First-principles data

rev-vdW-DF2//r²SCAN+rVV10 run on SiH₃(NiPr₂)/monoclinic HfO₂(001) adsorption system, bare surface, coverage 0.95 per nm², reacted: split into SiC6H16N (on Hf and O) and H (on Hf), 1 Si-H bond opened (remark: not checked against measurements; the surface is metastable, as it has a lower form; other products may be lower) finished: adsorption energy with surface reaction, referenced to the gas-phase molecule (exothermic negative) = -2.23 eV
r²SCAN+rVV10 run on AlMe2(OiPr) adsorbed on bare TiN(111), ending in Ti, coverage 1.08 per nm², reacted: split into AlC5H12O (on Ti) and H (on Ti), 1 C-H bond opened (remark: this method missed its lab check; the slab's magnetism is unchecked; the slab's magnetism is probably much exaggerated; counts from the monomer, though the vapour can be largely dimers; other products may be lower) finished: adsorption energy with surface reaction, referenced to the gas-phase molecule (exothermic negative) = -5.09 eV
ωB97M-V//r²SCAN+rVV10 run on SF6 adsorbed on bare β-Si3N4(0001), coverage 0.67 per nm², reacted: split into SF2 (on N) and 4 × F (on Si), 4 S-F bonds opened (remark: not checked against measurements; the surface is metastable, as it has a lower form; other products may be lower) finished: adsorption energy with surface reaction, referenced to the gas-phase molecule (exothermic negative) = -13.30 eV
HSE06-D3//r²SCAN+rVV10 run on CF₂ on the GaN(101̄0) surface, terminated by F on the outermost Ga and H on the outermost N, one per atom, coverage 1.01 per nm², reacted: CF3 (with F from the surface, on Ga) (remark: not checked against measurements; other products may be lower) finished: adsorption energy with surface reaction, referenced to the gas-phase molecule (exothermic negative) = -1.47 eV
r²SCAN+rVV10 run on SiF₄ on clean Ta(110), coverage 0.81 per nm², reacted: split into SiF3 (on Ta) and F (on Ta), 1 Si-F bond opened (remark: this method missed its lab check; other products may be lower) finished: adsorption energy with surface reaction, referenced to the gas-phase molecule (exothermic negative) = -2.19 eV
rev-vdW-DF2//r²SCAN+rVV10 run on ZrCl4 adsorbed on Si(111), with one OH on each top Si atom, coverage 0.87 per nm², reacted: split into ZrCl3 (on O) and Cl (unbound), 1 Zr-Cl bond opened (remark: not checked against measurements; an idealized termination; other products may be lower) finished: adsorption energy with surface reaction, referenced to the gas-phase molecule (exothermic negative) = -1.38 eV
r²SCAN+rVV10 run on SiH3(NMe2) adsorbed on bare monoclinic ZrO2(001), coverage 0.93 per nm², reacted: split into SiC2H8N (on O and Zr) and H (on Zr), 1 Si-H bond opened (remark: not checked against measurements; the surface is metastable, as it has a lower form; other products may be lower) finished: adsorption energy with surface reaction, referenced to the gas-phase molecule (exothermic negative) = -2.77 eV
HSE06-D3//r²SCAN+rVV10 run on H2O2 adsorbed on bare bixbyite Y2O3(111), coverage 0.52 per nm², reacted: split into O2H (on Y) and H (on O), 1 O-H bond opened (remark: other products may be lower) finished: adsorption energy with surface reaction, referenced to the gas-phase molecule (exothermic negative) = -2.78 eV
r²SCAN+rVV10 run on H₂O₂-adsorbed hydroxylated wurtzite ZnO(0001) slab with 5.6 bridging OH/nm², coverage 0.92 per nm², reacted: split into O2H (on Zn) and H (on O), 1 O-H bond opened (remark: not checked against measurements; the slab has an unscreened polarization field; other products may be lower) finished: adsorption energy with surface reaction, referenced to the gas-phase molecule (exothermic negative) = -1.72 eV
vdW-DF2 run on WCl5 adsorbed on bare Ti(0001), coverage 0.84 per nm², reacted: split into WCl4 (on Ti) and Cl (on Ti), 1 W-Cl bond opened (remark: the same calculation in r2SCAN+rVV10 missed its lab check; other products may be lower) finished: adsorption energy with surface reaction, referenced to the gas-phase molecule (exothermic negative) = -8.24 eV
r²SCAN+rVV10 run on InMe3 adsorbed on bare RuO2(110), coverage 0.85 per nm², reacted: split into InC2H6 (on O) and CH3 (on O), 1 In-C bond opened (remark: this method missed its lab check; the slab's magnetism is unchecked; the slab's magnetism is probably much exaggerated; other products may be lower) finished: adsorption energy with surface reaction, referenced to the gas-phase molecule (exothermic negative) = -3.26 eV
RPBE-D3//r²SCAN+rVV10 run on CF₂ adsorbed on AlN(0001) with 3/4 ML F (three F per four top Al atoms), coverage 1.00 per nm², reacted: split into C (on Al and N) and 2 × F (on Al), 2 C-F bonds opened (remark: not checked against measurements; the slab has an unscreened polarization field; other products may be lower) finished: adsorption energy with surface reaction, referenced to the gas-phase molecule (exothermic negative) = -3.99 eV